Simulation summary

crystal; symmetry; case; functional; remark; result
As₄O₂Se₃S; Cm; -; LDA; doubtful; directional harmonic mean hole mass ⟨1/mh*⟩⁻¹ 0.667 m_e
PtPb₂; I4/mcm; substitutional Ag on the Pb site (AgPb), substituted fraction x = 1/16; PBEsol; -; substitutional energy 0.36 eV
Au₃CuSn₄; P3̄m1; neutral Au vacancy (VAu) (site 3 of 4), simulation box of 48 atoms; r²SCAN+SOC; -; electronic DOS in a window of about ±0.4 eV centered on the Fermi energy 0.347 states/eV per atom
YSc₂Hf₃CN₅; Cm; -; r2SCAN; -; "mean bond length at the N site for 6-fold coordination 2.301 angstrom; mean bond length at the C site for 6-fold coordination 2.294 angstrom"
ScCuIn; P6₃/mmc; substitutional Hf on the Sc site (HfSc), substituted fraction x = 1/12; PBEsol; -; electronic DOS in a window of about ±0.4 eV centered on the Fermi energy 0.676 states/eV per atom
CdHg₂ZnTe₄; P4̄m2; -; HSE06; -; "computed largest energy gap near the Fermi level 0.771 eV; computed energy of the lowest unoccupied state relative to the highest occupied state 0.771 eV"
Sr₂Ir₄InGe₃; C222; -; HSE06; -; electronic DOS in a window of about ±0.4 eV centered on the Fermi energy 0.344 states/eV per atom
BaBS₃; P1; -; TASK; -; "computed largest energy gap near the Fermi level 2.784 eV; computed energy of the lowest unoccupied state relative to the highest occupied state 2.784 eV"